Computed values

| crystal | system | functional | remark | result |
|---|---|---|---|---|
| dissociation step *Hf(NH3)Cl2 → *HfCl2 + *NH3 on the (100) facet of HfN terminated by both Hf and N | - | RPBE//rev-vdW-DF2 | the program warned about an electronic state | forward barrier Ea,fwd, referenced to the adsorbed reactant 0.88 eV |
| CH2N(ads) → HCN(ads) + H(ads) on the Cu(111) surface | - | RPBE//rev-vdW-DF2 | - | forward barrier Ea,fwd, referenced to the adsorbed reactant 1.19 eV |
| dissociation of adsorbed cyclo[C(C(C)(CH3))CCC(CH)CHCH] into cyclo[C(C(C)(CH3))CCC(C)CHCH]* and H* on Ru(0001) | - | optB88-vdW//rev-vdW-DF2 | the same calculation in rev-vdW-DF2 missed its lab check | forward barrier Ea,fwd, referenced to the adsorbed reactant 0.59 eV |
| CH3C(CH2)(CH3)N(ads) → CH3C(CH2)CH3(ads) + N(ads) on the Mo(111) surface | - | RPBE//rev-vdW-DF2 | - | forward barrier Ea,fwd, referenced to the adsorbed reactant 0.36 eV |
| C–H activation step 1,3-CHD(ad) → c-CH2CHCHCHCHCH(ad) + H(ad) on iridium (211) | chd: 1,3-cyclohexadiene | RPBE//rev-vdW-DF2 | - | forward barrier Ea,fwd, referenced to the adsorbed reactant 0.72 eV; apparent activation barrier, referenced to the gas-phase reactant -1.32 eV |
| I atom transfer from adsorbed TaI3 to the Al-terminated Al3Ta(110) surface, leaving TaI2* | - | r2SCAN+rVV10//rev-vdW-DF2 | the same calculation in rev-vdW-DF2 missed its lab check | forward barrier Ea,fwd, referenced to the adsorbed reactant 0.36 eV |
| elementary step Al(C2H5)3* → Al(C2H5)2* + C2H5* on θ-CuAl2(001) with Al termination | - | rev-vdW-DF2 | this method missed its lab check; the saddle has no imaginary mode on a rigid slab | forward barrier Ea,fwd, referenced to the adsorbed reactant 0.15 eV; apparent activation barrier, referenced to the gas-phase reactant -1.08 eV |
| Al(N(CH3)2)2Cl* dissociation to Al(N(CH3)2)Cl* + N(CH3)2* on the Al/Rh termination of RhAl(110) | - | rev-vdW-DF2 | this method missed its lab check | forward barrier Ea,fwd, referenced to the adsorbed reactant 0.69 eV; apparent activation barrier, referenced to the gas-phase reactant -2.06 eV |
| Ni(CH3N(CH3)CH2CHN(CH3)CH3)Cl2* → NiCl2* + CH3N(CH3)CH2CHN(CH3)CH3* on the Si-terminated NiSi2(111) surface | - | optB88-vdW//rev-vdW-DF2 | the same calculation in rev-vdW-DF2 missed its lab check; the path may rise further; only an estimate, as no saddle converged | forward barrier Ea,fwd, referenced to the adsorbed reactant 0.01 eV |
| H atom transfer from adsorbed SiHN(CH3)2 to the Si-terminated Mo5Si3(110) surface, leaving SiN(CH3)2* | - | optB88-vdW//rev-vdW-DF2 | the same calculation in rev-vdW-DF2 missed its lab check | forward barrier Ea,fwd, referenced to the adsorbed reactant 0.47 eV |
| the reaction CH3CCHCCH2* → CH3CCHCCH* + H* on Al/Ir-terminated IrAl(110) | - | r2SCAN+rVV10//rev-vdW-DF2 | the same calculation in rev-vdW-DF2 missed its lab check | forward barrier Ea,fwd, referenced to the adsorbed reactant 0.48 eV |
| splitting of CHCN* into co-products CH* and CN* on the (110) face of tungsten | - | RPBE//rev-vdW-DF2 | - | forward barrier Ea,fwd, referenced to the adsorbed reactant 0.35 eV |
| the reaction MoO2(NH)Cl* → MoO2(HCl)N* on Mo/N-terminated β-Mo2N(001) | - | rev-vdW-DF2 | this method missed its lab check; the program warned about an electronic state | forward barrier Ea,fwd, referenced to the adsorbed reactant 2.33 eV |
| the reaction RhH(PF3)2* → RhH(PF3)* + PF3* on Si-terminated MnP-type RhSi(011) (axes b < a < c) | - | RPBE//rev-vdW-DF2 | - | forward barrier Ea,fwd, referenced to the adsorbed reactant 1.36 eV |
| the reaction SiH3Cl* → SiH2Cl* + H* on Si-terminated TiSi(210) (axes b < c < a) | - | rev-vdW-DF2 | this method missed its lab check | forward barrier Ea,fwd, referenced to the adsorbed reactant 0.15 eV; apparent activation barrier, referenced to the gas-phase reactant -1.30 eV |
| reaction CHNH* → CNH* + H* on Si-terminated ZrSi2(021) (axes c < a < b) | - | optB88-vdW//rev-vdW-DF2 | the same calculation in rev-vdW-DF2 missed its lab check | forward barrier Ea,fwd, referenced to the adsorbed reactant 1.06 eV |
| CHCHCHCHCHC(ads) → CHCHCCHCHC(ads) + H(ads) on the Ni(111) surface | - | rev-vdW-DF2 | this method missed its lab check | forward barrier Ea,fwd, referenced to the adsorbed reactant 0.64 eV |
| surface reaction SiF3I(ads) → SiF3(ads) + I(ads) on C49-TiSi2(021) with Si termination (lattice parameters a < c < b) | - | r2SCAN+rVV10//rev-vdW-DF2 | the same calculation in rev-vdW-DF2 missed its lab check | forward barrier Ea,fwd, referenced to the adsorbed reactant 0.31 eV; apparent activation barrier, referenced to the gas-phase reactant -0.02 eV |
| decomposition of adsorbed CH3C to adsorbed CH2C and adsorbed H on silicon-terminated HfSi(210) (indexed with b < c < a) | - | optB88-vdW//rev-vdW-DF2 | the same calculation in rev-vdW-DF2 missed its lab check | forward barrier Ea,fwd, referenced to the adsorbed reactant 0.61 eV |
| Me-amd loss from adsorbed Al(Me-amd)(C2H5), giving Al(C2H5)* + Me-amd*, on Al/Ni-terminated NiAl(110) | Me-amd: N,N'-dimethylacetamidinate | optB88-vdW//rev-vdW-DF2 | the same calculation in rev-vdW-DF2 missed its lab check; DFT didn't follow the whole path | forward barrier Ea,fwd, referenced to the adsorbed reactant 0.65 eV |
| dissociation of adsorbed HCl into adsorbed Cl and H on Si-terminated tetragonal WSi2(112) | - | optB88-vdW//rev-vdW-DF2 | the same calculation in rev-vdW-DF2 missed its lab check | forward barrier Ea,fwd, referenced to the adsorbed reactant 0.25 eV; apparent activation barrier, referenced to the gas-phase reactant -0.05 eV |
| the reaction SiCl4* → SiCl3* + Cl* on Si-terminated tetragonal MoSi2(112) precovered with 7.3 N per nm² | 1.24 nm² cell | RPBE//rev-vdW-DF2 | the surface itself rearranges; the layer has a lower arrangement that the search missed; may include a further rebuilding of the surface; the reactant is unbound in this method, so this means little | forward barrier Ea,fwd, referenced to the adsorbed reactant 1.04 eV |
| the reaction PF* → F* + P* on Ru/Si-terminated CsCl-type RuSi(110) | - | rev-vdW-DF2 | this method missed its lab check | forward barrier Ea,fwd, referenced to the adsorbed reactant 0.34 eV |
| the reaction Al(CH3CH(CH2)CH3)Br2* → Al(CH3CH(CH2)CH3)Br* + Br* on Al-terminated Al3Ti(110) | - | r2SCAN+rVV10//rev-vdW-DF2 | the same calculation in rev-vdW-DF2 missed its lab check; the top lies below the separated reactants or products | forward barrier Ea,fwd, referenced to the adsorbed reactant 0.11 eV; apparent activation barrier, referenced to the gas-phase reactant -1.96 eV |
| reaction Rh(chd)* → Rh(cyclo[CH2CHCHCHCHCH])* + H* on Rh(111) | chd: 1,3-cyclohexadiene | rev-vdW-DF2 | this method missed its lab check | forward barrier Ea,fwd, referenced to the adsorbed reactant 0.58 eV |
| reaction Ti(N(CH3)2)2(NH3)(Cp)* → Ti(N(CH3)2)2(Cp)* + NH3* on N/Ti-terminated TiN(100) | - | optB88-vdW//rev-vdW-DF2 | the same calculation in rev-vdW-DF2 missed its lab check | forward barrier Ea,fwd, referenced to the adsorbed reactant 0.08 eV |
| CH3CHCH2(ads) → CH3CHCH(ads) + H(ads) on Ni-terminated δ-Ni2Si(100) (axes b < a < c) | - | optB88-vdW//rev-vdW-DF2 | the same calculation in rev-vdW-DF2 missed its lab check | forward barrier Ea,fwd, referenced to the adsorbed reactant 1.02 eV; apparent activation barrier, referenced to the gas-phase reactant -0.35 eV |
| loss of one H atom from adsorbed CH2CHCH2 to the Ni/Si-terminated NiSi(111) surface, leaving CH2CHCH* and H* | - | optB88-vdW//rev-vdW-DF2 | the same calculation in rev-vdW-DF2 missed its lab check; the barrier may be too low, as DFT didn't follow the whole path | forward barrier Ea,fwd, referenced to the adsorbed reactant 1.38 eV |
| reaction Ti(CH3CH(CH3)O)4* → Ti(CH3CH(CH3)O)3(CH3C(CH3)O)* + H* on Al-terminated γ-TiAl(110) | - | r2SCAN+rVV10//rev-vdW-DF2 | the same calculation in rev-vdW-DF2 missed its lab check; the slab's lower magnetic state isn't used | forward barrier Ea,fwd, referenced to the adsorbed reactant 1.73 eV; apparent activation barrier, referenced to the gas-phase reactant -1.87 eV |
| scission of surface-bound CCCCC into surface-bound CCCC and a carbon adatom on the Si termination of NbSi2(10-12) | - | rev-vdW-DF2 | this method missed its lab check; the surface itself rearranges | forward barrier Ea,fwd, referenced to the adsorbed reactant 1.30 eV |
| the reaction SiHCl3* → SiCl3* + H* on Si-terminated CoSi2(111) precovered with 9.0 Cl per nm² | 1.12 nm² cell | RPBE//rev-vdW-DF2 | the surface itself rearranges; the barrier may be too high, as the path starts above the reactants' lowest state; the layer rearranges into a higher form than its reference, and a lower one may exist; may include a further rebuilding of the surface; the reactant is unbound in this method, so this means little | forward barrier Ea,fwd, referenced to the adsorbed reactant 4.33 eV |
| H atom transfer from adsorbed CH3CHCH to the Si-terminated TaSi2(10-12) surface, leaving CH2CHCH* | - | optB88-vdW//rev-vdW-DF2 | the same calculation in rev-vdW-DF2 missed its lab check | forward barrier Ea,fwd, referenced to the adsorbed reactant 1.38 eV |